Relaxed structures from a DFT study of an ordered monolayer of the thiol C12H26S (R-SH → RS* + ½ H2, R = dodecyl) on bare θ-TaN(0001), ending in Ta

They can include metastable forms, forms that only their symmetry keeps from distorting, and reference structures, such as a clean host or a free molecule. Many lattices were held, and may come from another functional. Learned potentials proposed many of the starting structures, and made any amorphous part.

A slab (24 C, 50 H, 15 N, 2 S and 20 Ta atoms), relaxed in rev-vdW-DF2 with the first 15 atoms held:
111
Lattice="-7.6124 1.465 0 -2.5375 -4.395 0 0 0 42" pbc="T T F"
Ta -5.075 -2.93 1
Ta -7.612 -1.465 1
Ta -2.538 -1.465 1
Ta -5.075 0 1
Ta 0 0 1
N -6.767 -2.93 2.44
N -1.692 -2.93 2.44
N -4.229 -1.465 2.44
N -6.767 0 2.44
N -1.692 0 2.44
Ta -5.075 -2.93 3.88
Ta -7.612 -1.465 3.88
Ta -2.538 -1.465 3.88
Ta -5.075 0 3.88
Ta 0 0 3.88
N -6.767 -2.933 5.333
N -9.302 -1.466 5.328
N -4.233 -1.463 5.336
N -6.764 -0.001 5.335
N -1.693 0.001 5.328
Ta -5.076 -2.928 6.784
Ta -7.611 -1.466 6.783
Ta -2.54 -1.464 6.773
Ta -5.076 -0.001 6.8
Ta -7.611 1.463 6.777
N -6.764 -2.926 8.217
N -1.694 -2.934 8.188
N -4.231 -1.468 8.228
N -6.775 0.005 8.244
N -1.689 0.005 8.195
Ta -2.48 -1.46 9.646
Ta -2.545 -4.364 9.652
Ta -5.099 -2.964 9.677
Ta -7.656 -1.497 9.666
Ta -5.044 0.025 9.742
S -4.072 -1.605 11.448
S -6.813 -0.168 11.557
H -2.377 -3.672 11.983
H -1.129 -0.45 12.477
C -7.665 1.231 12.517
C -4.144 -1.295 13.276
H -4.523 -0.27 13.401
H -6.046 -2.241 13.638
H -3.094 -1.339 13.609
H -4.673 -3.346 13.656
C -7.141 1.315 13.949
H -8.572 -3.117 13.96
C -4.997 -2.34 13.975
H -2.335 -3.547 14.349
H -7.37 -0.758 14.558
H -1.227 -1.257 14.665
C -7.747 0.238 14.853
C -4.888 -2.217 15.495
H -3.818 -2.251 15.786
H -5.253 -1.225 15.82
H -2.732 0.091 15.926
H -6.712 -3.283 15.973
C -5.639 -3.312 16.251
C -7.531 0.462 16.35
H -0.272 0.011 16.624
H -6.45 0.447 16.588
H -1.728 -2.023 16.936
H -7.911 -1.59 16.922
C -8.264 -0.578 17.199
C -5.494 -3.181 17.766
H -4.418 -3.21 18.03
H -5.851 -2.183 18.084
H -3.333 -0.863 18.259
H -4.772 0.161 18.292
C -3.697 0.139 18.559
C -8.118 -0.384 18.708
H -0.866 -0.842 18.989
H -7.045 -0.406 18.983
H -2.331 -2.882 19.239
H -8.511 -2.448 19.228
C -8.87 -1.442 19.518
C -3.547 0.309 20.07
H -2.471 0.286 20.335
H -6.44 -3.079 20.362
H -3.931 -1.754 20.61
H -5.365 -0.724 20.622
C -4.289 -0.745 20.889
C -8.739 -1.273 21.031
H -1.482 -1.731 21.323
H -7.668 -1.305 21.313
H -2.961 -3.764 21.545
H -6.609 1.056 21.529
C -9.501 -2.333 21.826
C -4.137 -0.543 22.395
H -3.062 -0.572 22.66
H -4.482 0.474 22.665
H -4.558 -2.59 22.968
H -5.969 -1.53 22.98
C -4.892 -1.57 23.237
C -9.375 -2.177 23.342
H -2.104 -2.632 23.639
H -8.306 -2.227 23.629
H -1.074 -0.243 23.843
H -7.281 0.159 23.823
C -7.619 1.165 24.129
C -4.723 -1.353 24.741
H -3.651 -1.444 25.002
H -5.004 -0.314 24.989
H -5.293 -3.369 25.355
H -6.625 -2.191 25.39
C -5.547 -2.322 25.585
C -7.485 1.317 25.644
H -2.772 -3.558 25.98
H -6.434 1.226 25.962
H -8.063 0.547 26.181
H -5.383 -2.166 26.663

A slab (24 C, 50 H, 15 N, 2 S and 20 Ta atoms), relaxed in rev-vdW-DF2 with the first 15 atoms held:
111
Lattice="-7.6124 1.465 0 -2.5375 -4.395 0 0 0 42" pbc="T T F"
Ta -5.075 -2.93 1
Ta -7.612 -1.465 1
Ta -2.538 -1.465 1
Ta -5.075 0 1
Ta 0 0 1
N -6.767 -2.93 2.44
N -1.692 -2.93 2.44
N -4.229 -1.465 2.44
N -6.767 0 2.44
N -1.692 0 2.44
Ta -5.075 -2.93 3.88
Ta -7.612 -1.465 3.88
Ta -2.538 -1.465 3.88
Ta -5.075 0 3.88
Ta 0 0 3.88
N -6.768 -2.928 5.331
N -1.693 -2.933 5.334
N -4.228 -1.465 5.327
N -6.769 0.001 5.335
N -1.688 -0.002 5.334
Ta -5.074 -2.93 6.775
Ta -7.614 -1.463 6.786
Ta -2.535 -1.469 6.782
Ta -5.076 0.002 6.776
Ta -0.004 -0.002 6.797
N -6.773 -2.918 8.204
N -9.301 -1.47 8.226
N -4.222 -1.458 8.18
N -6.77 -0.004 8.235
N -1.701 0.002 8.217
Ta -10.121 -2.933 9.737
Ta -5.074 -2.872 9.659
Ta -7.633 -1.509 9.698
Ta -2.553 -1.444 9.663
Ta -5.067 -0.023 9.651
S -1.886 0.059 11.501
S -5.905 1.137 11.636
H -7.627 -0.856 11.799
H -6.45 -2.071 12.429
C -7.519 -1.817 12.393
H -3.644 0.154 13.124
C -2.552 0.081 13.267
H -4.683 -2.214 13.588
H -9.181 -1.323 13.665
H -2.315 -0.907 13.69
C -8.105 -1.556 13.768
H -7.553 0.522 13.983
C -4.508 -3.18 14.098
H -3.413 -3.303 14.155
H -8.047 -2.492 14.355
H -6.294 -0.606 14.464
C -7.386 -0.434 14.511
C -5.078 -3.139 15.526
H -6.176 -3 15.487
H -4.648 -1.05 15.925
H -1.31 -1.641 16.01
C -7.826 -0.324 15.966
H -2.377 0.277 16.014
H -9.898 -2.625 16.231
H -3.35 -2.158 16.375
C -4.451 -2.037 16.386
H -7.636 -1.286 16.48
H -6.036 0.679 16.644
C -7.135 0.805 16.721
C -4.93 -2.028 17.841
H -6.031 -1.92 17.87
H -4.513 0.063 18.229
C -7.536 0.871 18.191
H -4.713 -3.01 18.303
H -1.023 -0.479 18.265
H -2.023 -2.89 18.472
H -3.188 -1.026 18.644
C -4.291 -0.921 18.684
H -7.304 -0.094 18.679
H -8.297 -2.502 18.879
C -9.397 -2.391 18.956
C -4.738 -0.919 20.147
H -5.84 -0.815 20.194
C -9.8 -2.339 20.427
H -3.286 -3.687 20.5
H -6.842 -3.225 20.523
H -4.512 -1.901 20.604
H -1.725 -1.712 20.714
H -7.033 1.085 20.905
H -2.991 0.074 20.952
C -4.092 0.187 20.984
H -8.02 -1.342 21.139
C -9.119 -1.215 21.203
C -4.554 0.196 22.442
H -5.653 0.325 22.475
C -1.92 -2.614 22.672
H -3.018 -2.478 22.736
H -6.611 -2.123 22.831
H -4.357 -0.793 22.897
H -1.424 -0.532 22.937
H -9.324 -2.12 23.158
H -5.333 -3.255 23.277
C -6.431 -3.114 23.292
C -1.225 -1.494 23.443
H -7.743 -0.177 23.388
C -6.912 -3.095 24.744
H -8.001 -2.904 24.765
C -1.659 -1.409 24.905
H -2.748 -1.263 24.982
H -6.323 -1.041 25.19
H -4.237 0.299 25.186
H -1.171 -0.57 25.428
H -1.409 -2.333 25.451
H -5.103 -2.261 25.623
C -6.187 -2.056 25.597
H -6.551 -2.053 26.635

A slab (24 C, 50 H, 15 N, 2 S and 20 Ta atoms), relaxed in rev-vdW-DF2 with the first 15 atoms held:
111
Lattice="-7.6124 1.465 0 -2.5375 -4.395 0 0 0 42" pbc="T T F"
Ta -5.075 -2.93 1
Ta -7.612 -1.465 1
Ta -2.538 -1.465 1
Ta -5.075 0 1
Ta 0 0 1
N -6.767 -2.93 2.44
N -1.692 -2.93 2.44
N -4.229 -1.465 2.44
N -6.767 0 2.44
N -1.692 0 2.44
Ta -5.075 -2.93 3.88
Ta -7.612 -1.465 3.88
Ta -2.538 -1.465 3.88
Ta -5.075 0 3.88
Ta 0 0 3.88
N -6.767 -2.929 5.333
N -1.693 -2.93 5.334
N -4.227 -1.464 5.33
N -6.768 0.001 5.334
N -1.688 -0.002 5.335
Ta -5.076 -2.932 6.777
Ta -7.613 -1.46 6.782
Ta -2.533 -1.466 6.784
Ta -5.072 0 6.779
Ta -0.001 0 6.794
N -6.774 -2.929 8.201
N -1.696 -2.917 8.224
N -4.215 -1.466 8.2
N -6.757 -0.01 8.218
N -1.696 -0.004 8.233
Ta -5.095 -2.88 9.648
Ta -7.617 -1.487 9.683
Ta -2.548 -1.435 9.689
Ta -5.086 -0.043 9.678
Ta -7.554 1.453 9.708
S -8.227 -2.963 11.526
S -1.627 0.266 11.554
H -3.105 -1.787 11.778
C -2.352 -1.246 12.426
H -1.475 -1.883 12.587
C -8.736 -2.949 13.312
H -9.748 -2.515 13.369
H -4.001 -0.352 13.502
H -6.244 0.386 13.609
H -7.664 -1.132 13.711
C -3.078 -0.915 13.727
H -6.712 -2.582 13.986
C -7.723 -2.156 14.121
H -3.405 -1.881 14.16
H -4.672 -3.504 14.467
H -1.176 -0.572 14.698
C -2.208 -0.176 14.751
C -8.077 -2.093 15.605
H -9.128 -1.763 15.722
H -8.025 -3.106 16.044
H -7.341 -0.111 16.044
H -6.106 -1.371 16.14
C -2.687 -0.287 16.203
H -3.757 -0.008 16.275
C -7.164 -1.148 16.384
H -2.626 -1.344 16.526
H -4.57 -2.742 16.895
H -3.323 -3.988 16.958
C -4.399 -3.805 17.15
C -7.367 -1.234 17.894
H -8.442 -1.096 18.126
H -7.113 -2.254 18.239
H -5.481 -0.304 18.398
H -6.854 0.809 18.389
C -2.13 0.383 18.643
C -6.549 -0.214 18.681
H -3.214 0.483 18.848
H -1.863 -0.652 18.928
H -4.202 -1.99 19.249
H -2.814 -3.08 19.253
C -3.89 -3.019 19.512
C -6.691 -0.379 20.192
H -6.355 -1.392 20.483
H -7.764 -0.331 20.464
H -8.806 -2.718 20.723
H -4.849 0.625 20.72
C -4.048 -3.224 21.019
C -5.921 0.663 21
H -5.122 -3.184 21.289
H -1.17 0.155 21.294
H -2.21 -2.219 21.554
H -3.631 -1.172 21.561
C -3.28 -2.185 21.839
C -6.059 0.466 22.508
H -5.715 -0.551 22.777
H -7.133 0.5 22.781
H -6.758 -2.939 23.067
H -8.171 -1.882 23.076
C -7.832 -2.902 23.339
C -3.399 -2.363 23.353
H -3.047 -3.373 23.637
H -4.467 -2.324 23.646
H -1.555 -1.352 23.846
H -2.973 -0.304 23.846
C -2.621 -1.309 24.142
C -7.98 -3.121 24.845
H -9.049 -3.036 25.119
H -5.153 0.236 25.087
H -6.074 -2.27 25.466
H -7.416 -1.103 25.46
C -7.149 -2.15 25.68
C -2.738 -1.472 25.657
H -2.359 -2.454 25.983
H -3.787 -1.398 25.987
H -2.166 -0.697 26.193
H -7.293 -2.313 26.76

A slab (12 C, 25 H, 9 N, 1 S and 12 Ta atoms), relaxed in rev-vdW-DF2 with the first 9 atoms held:
59
Lattice="2.5375 4.395 0 -5.0749 0 0 0 0 42" pbc="T T F"
Ta 0 0 1
Ta -2.538 1.465 1
Ta 0 2.93 1
N -1.692 0 2.44
N 0.846 1.465 2.44
N -1.692 2.93 2.44
Ta 0 0 3.88
Ta -2.538 1.465 3.88
Ta 0 2.93 3.88
N 0.845 1.465 5.335
N -1.691 2.929 5.332
N 0.846 4.394 5.332
Ta -0.001 0.001 6.783
Ta -2.538 1.466 6.783
Ta 0.001 2.927 6.782
N 0.843 1.469 8.239
N -1.679 2.932 8.207
N 0.836 4.386 8.204
Ta -2.49 1.477 9.673
Ta -0.01 2.945 9.687
Ta 2.502 4.358 9.668
S -4.087 1.191 11.533
H 0.057 3.543 11.811
C 0.22 2.635 12.463
H -0.751 2.283 12.837
H -2.904 3.279 13.102
H -1.908 0.743 13.622
C 1.187 3.057 13.561
H -3.743 2.209 14.256
C 0.696 4.287 14.325
H -0.336 4.115 14.687
H 0.101 0.353 15.161
C -0.946 0.253 15.509
H -1.29 2.387 15.496
C -1.368 1.544 16.208
H 1.591 3.815 16.238
H -2.44 1.481 16.481
H 0.526 1.867 17.207
H -0.753 4.007 17.406
C -0.552 1.854 17.463
C -0.931 3.179 18.119
H -0.677 1.031 18.192
H -2.021 3.189 18.32
H 0.91 3.43 19.233
H -2.874 1.217 19.353
C -0.181 3.456 19.422
C -3.095 0.396 20.062
H -0.38 2.636 20.138
H -4.191 0.425 20.22
H -1.293 0.656 21.242
H -2.58 2.823 21.323
C -2.392 0.67 21.391
C -2.803 1.998 22.025
H -0.071 4.241 22.098
H -3.901 2.005 22.157
H -1.028 2.292 23.262
C -2.126 2.265 23.368
H -2.445 3.226 23.801
H -2.367 1.472 24.096

A slab (12 C, 25 H, 9 N, 1 S and 12 Ta atoms), relaxed in rev-vdW-DF2 with the first 9 atoms held:
59
Lattice="2.5375 4.395 0 -5.0749 0 0 0 0 42" pbc="T T F"
Ta 0 0 1
Ta -2.538 1.465 1
Ta 0 2.93 1
N -1.692 0 2.44
N 0.846 1.465 2.44
N -1.692 2.93 2.44
Ta 0 0 3.88
Ta -2.538 1.465 3.88
Ta 0 2.93 3.88
N -1.691 0 5.332
N 0.846 1.464 5.332
N -1.692 2.93 5.334
Ta -2.538 1.466 6.783
Ta -0.001 2.931 6.783
Ta -2.536 4.393 6.782
N -1.68 0.004 8.203
N 0.837 1.455 8.206
N -1.694 2.935 8.239
Ta -0.009 0.016 9.687
Ta -2.572 1.43 9.672
Ta 0.049 2.943 9.668
S -1.529 2.672 11.532
H -0.551 0.273 11.808
C -2.397 4.058 12.461
H -4.143 0.319 12.848
H 1.123 2.702 13.067
C 1.81 3.431 13.542
H -2.227 0.582 13.599
H -2.619 2.867 14.24
C -1.544 0.078 14.306
H -0.872 0.87 14.69
H -0.422 3.04 15.098
H -3.971 0.889 15.465
C 0.205 3.875 15.469
C -3.221 0.499 16.179
H 0.907 3.427 16.198
H -2.609 1.373 16.477
H -1.965 3.433 17.133
H -0.57 1.25 17.371
C -1.387 4.335 17.414
C 0.218 0.946 18.086
H -0.627 3.993 18.143
H 0.784 1.869 18.319
H 1.557 3.88 19.145
H -2.179 1.689 19.313
C -0.428 0.419 19.367
C -1.372 1.425 20.023
H -4.71 0.135 20.085
H -0.82 2.367 20.213
H -0.011 4.392 21.153
C -1.987 0.935 21.334
H -3.726 2.218 21.276
H -1.18 0.671 22.044
C -2.914 1.963 21.982
H -2.35 2.901 22.145
H -4.091 0.561 23.172
C -3.51 1.489 23.307
H 0.892 2.244 23.743
H -2.718 1.277 24.045

A slab (12 C, 25 H, 9 N, 1 S and 12 Ta atoms), relaxed in rev-vdW-DF2 with the first 9 atoms held:
59
Lattice="2.5375 4.395 0 -5.0749 0 0 0 0 42" pbc="T T F"
Ta 0 0 1
Ta -2.538 1.465 1
Ta 0 2.93 1
N -1.692 0 2.44
N 0.846 1.465 2.44
N -1.692 2.93 2.44
Ta 0 0 3.88
Ta -2.538 1.465 3.88
Ta 0 2.93 3.88
N 0.846 1.465 5.328
N -1.692 2.93 5.327
N 0.845 4.394 5.33
Ta -2.542 1.463 6.783
Ta 0.001 2.933 6.783
Ta -2.537 4.39 6.784
N 0.84 1.472 8.205
N -1.681 2.932 8.204
N 0.845 4.394 8.215
Ta 0.006 0.022 9.675
Ta -2.525 1.483 9.668
Ta -0.008 2.905 9.697
S -1.005 1.224 11.596
H 0.619 3.192 11.749
C -0.095 2.629 12.435
H -0.852 3.339 12.8
H -3.646 1.263 13.097
C 0.765 2.029 13.542
H -2.761 3.529 13.561
H 0.1 1.509 14.257
C 1.613 3.065 14.278
H 0.968 3.888 14.643
H -2.092 1.604 15.095
H -1.02 3.832 15.431
C -2.693 2.463 15.454
H -3.41 2.046 16.187
C -1.776 3.465 16.15
H -2.364 4.356 16.445
H -0.518 1.985 17.106
H 0.661 4.185 17.335
C -1.078 2.899 17.386
H -1.841 2.57 18.117
C -0.127 3.889 18.053
H -3.216 0.426 18.29
H 1.055 2.412 19.104
H -0.251 0.201 19.275
C 0.517 3.353 19.331
C 1.477 4.342 19.986
H -0.277 3.078 20.051
H -1.595 0.898 20.18
H -2.447 2.89 21.111
H -3.757 0.685 21.237
C 2.087 3.839 21.294
C -4.577 0.452 21.942
H 1.277 3.591 22.006
H -0.043 1.403 22.098
H -0.908 3.418 23.144
C -1.46 4.365 23.27
H -3.301 0.707 23.701
H -2.257 4.185 24.009

A slab (24 C, 50 H, 21 N, 2 S and 28 Ta atoms), relaxed in rev-vdW-DF2 with the first 21 atoms held:
125
Lattice="-10.1499 2.93 0 -2.5375 -4.395 0 0 0 42" pbc="T T F"
Ta -5.075 -2.93 1
Ta -7.612 -1.465 1
Ta -2.538 -1.465 1
Ta -10.15 0 1
Ta -5.075 0 1
Ta 0 0 1
Ta -7.612 1.465 1
N -6.767 -2.93 2.44
N -1.692 -2.93 2.44
N -9.304 -1.465 2.44
N -4.229 -1.465 2.44
N -6.767 0 2.44
N -1.692 0 2.44
N -9.304 1.465 2.44
Ta -5.075 -2.93 3.88
Ta -7.612 -1.465 3.88
Ta -2.538 -1.465 3.88
Ta -10.15 0 3.88
Ta -5.075 0 3.88
Ta 0 0 3.88
Ta -7.612 1.465 3.88
N -6.769 -2.931 5.335
N -9.305 -1.465 5.333
N -4.231 -1.464 5.33
N -11.84 -0.002 5.33
N -6.767 -0.001 5.332
N -1.691 0.002 5.329
N -9.304 1.463 5.335
Ta -5.077 -2.929 6.782
Ta -7.614 -1.467 6.786
Ta -2.537 -1.465 6.775
Ta -10.149 0 6.786
Ta -5.076 0.001 6.786
Ta -7.614 1.463 6.786
Ta -10.148 2.929 6.781
N -6.774 -2.936 8.236
N -1.691 -2.927 8.203
N -9.317 -1.456 8.214
N -4.228 -1.461 8.205
N -6.754 -0.007 8.211
N -1.692 -0.002 8.19
N -9.306 1.455 8.235
Ta -2.544 -1.472 9.636
Ta -2.578 -4.355 9.676
Ta -5.01 -2.95 9.678
Ta -7.639 -1.433 9.673
Ta -10.169 -0.009 9.702
Ta -5.077 -0.016 9.698
Ta -7.57 1.455 9.669
S -6.602 -2.703 11.527
S -9.168 1.703 11.53
H -10.833 -0.241 11.74
H -5.612 -0.323 11.771
C -4.933 0.294 12.437
C -10.18 0.384 12.428
H -1.475 -1 12.797
H -4.142 -0.362 12.829
H -9.468 -0.285 12.93
H -6.443 1.701 13.019
H -2.739 -3.062 13.158
H -7.403 -0.552 13.358
C -11.135 1.112 13.366
C -5.832 0.91 13.498
C -2.059 -2.729 13.967
C -6.767 -0.111 14.147
H -10.545 1.597 14.168
H -5.201 1.402 14.262
H -11.741 -0.717 14.376
H -6.18 -0.951 14.566
H -3.247 -1.067 14.699
H -4.728 -3.078 14.775
H -8.164 1.393 14.819
H -9.346 -0.805 15.049
C -2.857 -2.034 15.072
C -7.636 0.513 15.238
C -4.014 -2.879 15.601
C -8.66 -0.448 15.84
H -3.631 -3.871 15.911
H -2.177 -1.777 15.909
H -6.986 0.908 16.044
H -8.142 -1.352 16.217
H -5.139 -1.245 16.481
H -4.082 1.1 16.482
H -9.929 1.124 16.615
H -11.266 -1.002 16.697
C -4.752 -2.239 16.778
C -9.474 0.178 16.971
C -5.902 -3.098 17.305
C -10.571 -0.734 17.516
H -4.034 -2.047 17.598
H -2.972 0.304 17.599
H -8.792 0.466 17.795
H -10.122 -1.689 17.853
H -7.048 -1.488 18.191
H -5.948 0.826 18.197
H -3.04 -4.147 18.341
H -1.625 -2.067 18.345
C -6.643 -2.474 18.488
C -11.361 -0.113 18.668
C -5.237 1.043 19.02
C -2.343 -3.934 19.174
H -5.923 -2.269 19.303
H -4.827 0.06 19.324
H -10.671 0.116 19.505
H -9.542 2.41 19.477
H -8.941 -1.75 19.895
H -7.835 0.57 19.872
H -3.546 -2.355 20.042
H -2.401 -0.06 20.008
C -5.997 1.659 20.195
C -3.123 -3.334 20.343
C -7.137 0.779 20.705
C -1.71 0.157 20.845
H -7.831 -2.534 21.024
H -6.731 -0.204 21.008
H -1.284 -0.818 21.144
H -2.429 -3.114 21.178
H -8.32 2.382 21.592
H -5.447 -2.653 21.747
C -7.9 1.402 21.872
C -5.026 -3.638 22.014
H -8.735 0.762 22.2
H -3.324 0.108 22.323
H -7.238 1.559 22.739
H -4.373 -3.492 22.89

A slab (24 C, 50 H, 21 N, 2 S and 28 Ta atoms), relaxed in rev-vdW-DF2 with the first 21 atoms held:
125
Lattice="-5.0749 5.86 0 -7.6124 -1.465 0 0 0 42" pbc="T T F"
Ta -5.075 0 1
Ta 0 0 1
Ta -7.612 1.465 1
Ta -2.538 1.465 1
Ta -10.15 2.93 1
Ta -5.075 2.93 1
Ta -7.612 4.395 1
N -6.767 0 2.44
N -1.692 0 2.44
N -9.304 1.465 2.44
N -4.229 1.465 2.44
N -6.767 2.93 2.44
N -9.304 4.395 2.44
N -4.229 4.395 2.44
Ta -5.075 0 3.88
Ta 0 0 3.88
Ta -7.612 1.465 3.88
Ta -2.538 1.465 3.88
Ta -10.15 2.93 3.88
Ta -5.075 2.93 3.88
Ta -7.612 4.395 3.88
N -6.765 -0.002 5.331
N -1.689 -0.002 5.33
N -9.308 1.468 5.332
N -4.231 1.464 5.329
N -6.767 2.932 5.327
N -9.307 4.392 5.338
N -4.225 4.396 5.335
Ta -5.075 -0.002 6.788
Ta -7.616 1.466 6.774
Ta -2.539 1.466 6.777
Ta -10.152 2.932 6.804
Ta -5.073 2.931 6.776
Ta -12.681 4.392 6.784
Ta -7.612 4.394 6.779
N -6.781 -0.001 8.213
N -1.674 0.012 8.2
N -9.309 1.456 8.216
N -4.223 1.466 8.199
N -6.774 2.919 8.187
N -9.298 4.395 8.23
N -4.228 4.397 8.238
Ta -7.605 1.45 9.64
Ta -2.516 1.468 9.641
Ta -7.579 4.404 9.646
Ta -0.024 0.026 9.7
Ta -5.08 0.065 9.688
Ta -5.125 2.889 9.667
Ta -10.124 2.914 9.77
S -9.153 4.597 11.493
S -4.185 3.976 11.632
H -7.336 -0.878 11.659
H -6.089 5.326 12.316
C -5.011 5.509 12.299
H -2.633 1.085 12.681
H -6.509 0.623 13.086
H -4.326 1.114 13.164
C -8.517 5.012 13.226
H -7.556 4.483 13.32
C -3.351 0.658 13.414
H -8.167 0.434 13.642
C -12.083 4.464 13.662
H -11.035 4.146 13.769
C -7.128 0.116 13.852
H -9.232 4.553 13.926
H -9.953 1.613 14.347
H -5.031 5.39 14.45
H -6.161 2.587 14.681
C -2.943 1.052 14.842
H -4.022 2.925 14.845
H -1.927 0.676 15.066
C -3.001 2.566 15.075
C -6.725 0.577 15.245
H -7.844 2.426 15.189
C -6.816 2.09 15.424
H -5.695 0.24 15.467
H -3.612 0.552 15.57
H -7.367 0.079 15.999
H -9.706 3.565 16.044
H -5.931 4.573 16.336
C -2.625 2.979 16.501
H -11.387 3.349 16.536
H -9.207 1.182 16.724
C -6.441 2.534 16.835
C -10.355 3.018 16.758
H -7.61 4.352 16.826
H -5.405 2.216 17.058
C -6.576 4.036 17.059
H -3.271 2.439 17.221
H -7.079 1.997 17.564
H -4.433 -0.366 17.739
H -0.668 0.655 17.954
H -6.108 -0.623 18.227
C -9.992 3.431 18.185
C -5.069 -0.932 18.449
H -2.344 0.409 18.439
H -8.953 3.122 18.406
C -6.218 4.476 18.478
C -1.305 0.119 18.686
H -5.177 4.176 18.705
H -10.626 2.871 18.9
H -6.851 3.928 19.203
H -4.257 1.542 19.421
H -8.134 1.164 19.498
C -4.716 -0.522 19.879
H -5.931 1.268 19.9
H -2.2 2.371 19.962
C -0.968 0.607 20.094
C -4.89 0.975 20.133
H -8.748 5.043 20.102
C -8.774 0.651 20.241
H -7.536 -1.127 20.343
H -10.421 4.768 20.591
H -1.599 0.076 20.833
H -4.093 3.493 21.116
C -8.472 1.191 21.637
C -4.553 1.405 21.561
H -5.782 3.209 21.593
H -8.607 2.284 21.682
H -3.512 1.118 21.793
C -4.74 2.905 21.79
H -7.435 0.968 21.936
H -5.185 0.839 22.27
H -9.137 0.741 22.392
H -4.495 3.194 22.824

A slab (24 C, 50 H, 21 N, 2 S and 28 Ta atoms), relaxed in rev-vdW-DF2 with the first 21 atoms held:
125
Lattice="-10.1499 2.93 0 -2.5375 -4.395 0 0 0 42" pbc="T T F"
Ta -5.075 -2.93 1
Ta -7.612 -1.465 1
Ta -2.538 -1.465 1
Ta -10.15 0 1
Ta -5.075 0 1
Ta 0 0 1
Ta -7.612 1.465 1
N -6.767 -2.93 2.44
N -1.692 -2.93 2.44
N -9.304 -1.465 2.44
N -4.229 -1.465 2.44
N -6.767 0 2.44
N -1.692 0 2.44
N -9.304 1.465 2.44
Ta -5.075 -2.93 3.88
Ta -7.612 -1.465 3.88
Ta -2.538 -1.465 3.88
Ta -10.15 0 3.88
Ta -5.075 0 3.88
Ta 0 0 3.88
Ta -7.612 1.465 3.88
N -6.768 -2.93 5.332
N -1.692 -2.929 5.33
N -9.303 -1.467 5.335
N -4.231 -1.466 5.335
N -6.767 -0.001 5.332
N -1.694 0 5.33
N -9.303 1.464 5.328
Ta -2.536 -4.393 6.775
Ta -5.075 -2.93 6.785
Ta -7.615 -1.466 6.787
Ta -2.541 -1.465 6.782
Ta -10.148 0.001 6.781
Ta -5.074 -0.002 6.786
Ta -7.61 1.464 6.784
N -6.77 -2.92 8.209
N -1.696 -2.922 8.201
N -9.3 -1.47 8.239
N -4.228 -1.467 8.235
N -6.77 -0.015 8.209
N -1.683 -0.014 8.205
N -9.306 1.479 8.189
Ta -0.007 -0.009 9.639
Ta -5.084 -2.975 9.673
Ta -7.601 -1.467 9.691
Ta -2.5 -1.465 9.701
Ta -5.083 0.041 9.675
Ta -10.172 0.065 9.671
Ta -7.628 1.417 9.679
S -4.489 -1.484 11.523
S -9.672 -1.448 11.511
H -1.899 -1.513 11.795
H -7.164 -1.615 11.961
C -2.832 -1.584 12.443
H -2.746 -3.721 12.48
C -8.106 -1.553 12.571
H -5.793 0.729 12.733
H -2.816 -0.678 13.07
H -8.076 -0.604 13.133
C -2.791 -2.887 13.215
C -5.716 1.594 13.419
H -10.814 0.101 13.643
H -3.74 -3.021 13.771
H -6.147 -3.031 13.871
H -6.676 1.642 13.966
H -9.069 2.184 14.106
C -11.764 -0.061 14.187
C -7.115 -3.039 14.411
H -4.758 -0.795 14.393
H -1.684 -2.186 14.944
C -11.751 -1.425 14.876
H -7.067 -2.209 15.144
C -4.761 0.024 15.139
H -10.214 2.778 15.313
H -9.689 -1.388 15.56
H -5.768 -0.002 15.597
H -2.698 -0.173 15.785
H -8.057 0.659 15.817
C -10.698 -1.581 15.973
H -3.792 -2.416 16.053
C -3.717 -0.261 16.216
C -8.207 1.424 16.607
C -3.887 -1.645 16.842
H -10.854 -0.811 16.752
H -3.777 0.514 17.005
H -9.228 1.243 16.999
H -4.918 -1.745 17.233
H -6.171 1.364 17.356
H -7.155 -0.958 17.507
H -1.86 -1.806 17.585
H -2.91 -4.094 17.731
C -7.198 1.192 17.731
C -2.893 -1.943 17.962
C -7.305 -0.215 18.317
C -3.041 -3.349 18.54
H -7.356 1.94 18.531
H -8.34 -0.38 18.677
H -3.018 -1.197 18.772
H -4.075 -3.488 18.908
H -5.289 -0.359 19.097
H -6.326 -2.654 19.211
H -11.171 -0.572 19.295
H -9.687 1.526 19.43
C -6.326 -0.504 19.454
C -12.205 -0.718 19.667
C -6.478 -1.914 20.023
C -9.805 2.269 20.243
H -6.473 0.236 20.264
H -7.521 -2.061 20.366
H -2.185 -2.905 20.479
H -0.681 -0.8 20.632
H -4.482 -2.067 20.838
H -2.982 0.007 20.919
H -7.774 2.106 20.957
H -8.852 -0.204 21.145
C -5.523 -2.223 21.175
C -8.798 1.969 21.353
C -3.149 0.753 21.714
C -8.943 0.563 21.932
H -5.69 -1.493 21.989
H -4.168 0.593 22.104
H -11.449 -1.678 22.159
H -9.93 0.429 22.404
H -2.439 0.539 22.528
H -8.175 0.357 22.694
